First-principles data

Crystal, Symmetry, System, Functional, Remark, Surface formation energy [J/m2]
Zn2Ge3O8, "Cmc21, orthorhombic", (110) face, r2SCAN, -, 1.25
Li4Sr4Sb3As, "Pm, monoclinic", (111) face, r2SCAN+rVV10, may be polar, 0.82
Pt2Zn, "I4/mmm, tetragonal", (102) face, r2SCAN, -, 1.61
Ti2WO, P4/nmm, (110) surface, r2SCAN, -, 2.10
diyttrium carbide, "P-3m1, trigonal", (01-13) face, r2SCAN, -, 0.95
BaCuN, P42/mmc, (112) surface, r2SCAN+rVV10, -, 0.83
TiVC, "R-3m, rhombohedral", (0001) face, r2SCAN, -, 2.11
Bi3GaTa11NbO36, P1, (001) surface, r2SCAN, -, 0.92
CoGa2Al, "Cmcm, orthorhombic", (110) face, r2SCAN, -, 1.22
ScWC, "Imma, orthorhombic", (011) face, PBEsol, -, 2.25
La2Al2O, Fd-3m, (331) surface, r2SCAN, -, 1.00
MnIn22SiAs8Se24, "Cm, monoclinic", (010) face, r2SCAN+rVV10, -, 0.53